Computed values

- SiO2 on Si3N4, Si atom (bonded to 4 N at 1.71 to 1.84 Å; 3.1 Å from the defect's centre; 6.9 Å into the amorphous Si3N4 from the other interface) at an N vacancy (charge -2; spin moment 1 μB; 4.6 Å into the amorphous Si3N4 from the interface) in a stack: PBEsol ΔSCF on HSE06 geometries (remark: atoms' shifts narrowly missed their lab check; one small model of the interface; the mean of any spin-split line; atoms move off their sites; the frozen core made Si's shifts 12% too large in test molecules) core-level Si 2p binding-energy shift (relative to the same atom without the defect) -1.25 eV
- tetragonal titanium aluminide (P4/mmm), bound He–vacancy pair, with the vacancy on the Ti site,, He coordinated by 4 Ti and 8 Al: r2SCAN (remark: not checked against measurements; run without spin, though r2SCAN would give the crystal moments) binding energy of interstitial He to the vacancy (positive if they attract, without zero-point energy) 2.43 eV, binding energy of interstitial He to the vacancy (positive if they attract, with zero-point energy) 2.48 eV
- pristine tantalum (110) substrate, Cl atom (bonded to 3 Ta of the surface; one of 4 alike) of reacted MoCl5 (split into Mo (on Ta) and 5 × Cl (on Ta)), surface concentration Γ = 0.81 nm⁻²: r²SCAN ΔSCF on r²SCAN+rVV10 geometries (remark: its lab check passed, but had no case like this; other products may be lower) core-level Cl 2p3/2 binding energy (from the Fermi level, calibrated to one measured line) 199.59 eV
- tetragonal ordered Ga₀.₅Al₀.₅Sb (P4̄m2), substitutional Ca on the Ga site, atomically ordered alloy, each species in equilibrium with its pure elemental phase: r²SCAN+rVV10 with HSE06 band edges (remark: not checked against measurements) formation energy with Fermi level in mid gap 0.05 eV, most stable charge with Fermi level in mid gap -1 e
- reaction 2 Ni(iPr-dad)2(g) + 5 Al(CH3)2Cl(g) → Ni2Al3(s) + 3/2 AlCl3(g) + 1/2 AlCl(g) + 17 C2H2(g) + 8 HCN(g) + 26 H2(g), iPr-dad: 1,4-diisopropyl-1,4-diazabutadiene: optB88-vdW//rev-vdW-DF2 (remark: this method missed its lab check, putting depositions too far uphill) electronic reaction energy 61.57 eV, reaction free energy with each gas at 1 bar (200 °C) 23.82 eV, reaction free energy with each gas at 1 bar (300 °C) 17.45 eV, reaction free energy with each gas at 1 bar (400 °C) 11.02 eV
- diamond cubic silicon, F–Pt defect pair (Fᵢ–Pt_Si), charge-state-specific ground-state geometry: r2SCAN transition level above valence band (0/-1) 0.51 eV, pressure coefficient of the transition level's height above the valence band (0/-1) -32 meV/GPa, pressure coefficient of the transition level's depth below the conduction band (0/-1) 15 meV/GPa
- zinc-blende InP (F-43m), Mg on In's site next to N on P's site, charge -1, C3v symmetry, local vibrational mode: the 4th highest of 4, 2-fold degenerate, in a phonon gap: r2SCAN (remark: its lab check passed, but had no case like this) isotope shift of the harmonic wavenumber (²⁶Mg in place of ²⁴Mg at the defect's Mg) -3.8 cm-1
- I adsorbed on clean Nb(110), coverage 6.5 nm⁻², reaction 1/2 I2(g) → I(surface), surface area of 0.92 nm² per cell: r²SCAN+rVV10 (remark: this method missed its lab check) mean reaction energy (from zero up to this coverage) -2.94 eV, mean reaction energy (from 4.3 per nm² up to this coverage) -2.41 eV
- breaking of the Si-N bond by H₂PO₄⁻(aq) in SiN_x modeled as the cluster Si(OH)₂F-NHSiH₃, extra explicit waters: 3, etchant: 1 M, mechanism: associative: ωB97M-V/SMD//B3LYP-D4 (remark: this method missed its lab check; ωB97M-V's Si-N barriers are far below those from measured etch rates) gas-phase electronic part of the Gibbs energy barrier at 25 °C -110.1 kJ/mol, continuum solvation part of the Gibbs energy barrier at 25 °C 83.0 kJ/mol, zero-point part of the Gibbs energy barrier at 25 °C 6.7 kJ/mol, thermal enthalpy part of the Gibbs energy barrier at 25 °C -4.5 kJ/mol, entropic (-TΔS) part of the Gibbs energy barrier at 25 °C 64.0 kJ/mol
- amorphous In-Zn oxide (In:Zn = 1:2), O atom (neighbours Zn at 1.89 Å (which has 3 O), Zn at 2.07 Å (4 O), In at 2.29 Å (6 O), In at 2.32 Å (5 O); 2.3 Å from the defect) at an O vacancy (charge 0; the missing O was bonded to 5 Zn; nearest metals Zn at 1.7 Å, Zn at 1.8 Å, Zn at 2.0 Å, Zn at 2.1 Å and Zn at 2.5 Å), 1 eV broadening, energy scale calibrated to ZnO's measured peak: r²SCAN with half a core hole (remark: not checked against measurements; a learned potential made the glass; it may ionize in a larger cell) peak cross-section of the O K-edge absorption (1st of 3 peaks) 1.31 Mb, peak cross-section of the O K-edge absorption (2nd of 3 peaks) 0.71 Mb, peak cross-section of the O K-edge absorption (3rd of 3 peaks) 0.57 Mb
- a-HfO₂ between two TiN(001) contacts, interstitial N (2.2 Å into the amorphous HfO2 from the electrode's outer plane; nearest its centre are N at 0.0 Å, Hf at 2.1 Å and Ti at 2.1 Å) in a stack: PBEsol on r²SCAN geometries (remark: atoms' shifts narrowly missed their lab check; one small model of the interface; the stack has a lower, rebuilt form; includes a wider rearrangement of the stack) initial-state O 1s binding-energy shift caused by the defect (one atom 3.2 Å from the defect's centre, the lower in value of 2 sorts there) -1.09 eV, initial-state O 1s binding-energy shift caused by the defect (one atom 3.2 Å from the defect's centre, the higher in value of 2 sorts there) -0.62 eV, initial-state Hf 4f binding-energy shift caused by the defect (one atom 3.2 Å from the defect's centre) 0.03 eV
- wurtzite gallium nitride (P6₃mc), Zn–Be defect pair (Zn_Ga–Be_Ga), total magnetic moment 1 μB for q = +1 and 0 μB for q = 0: r2SCAN (remark: one charge is never the lowest (negative U); this method missed its lab check) transition level above valence band (+1/0) 0.06 eV, transition level below conduction band (+1/0) 2.31 eV